DFT results

amorphous InGaZnO4 (cooled at 270 K/ps), Ga atom (neighbours O at 1.81, 1.90, 1.93, 1.97 and 2.12 Å; nearest metal Ga at 2.86 Å), defect-free, quenched sample 5 by HSE06 ΔSCF on r²SCAN geometries (remark: not checked against measurements; a learned potential made the glass) -> Ga 2p binding energy relative to the average for gallium in the defect-free film -0.38 eV
amorphous-phase Ga2O3, Ga atom (neighbours O at 1.85, 1.85 and 1.92 Å; H at 1.54 Å; nearest metal Ga at 2.97 Å; 1.54 Å from the defect) at interstitial H (charge -1; as H on metal; nearest metals Ga at 1.5 Å, Ga at 2.7 Å, Ga at 2.9 Å, Ga at 3.1 Å and Ga at 3.4 Å) by HSE06 ΔSCF on r²SCAN geometries (remark: not checked against measurements; a learned potential made the glass; usually not the lowest form at this charge; without the cell's charged background, about 0.2 eV higher per unit of positive charge) -> Ga 2p binding energy relative to the average for gallium in the defect-free film -0.42 eV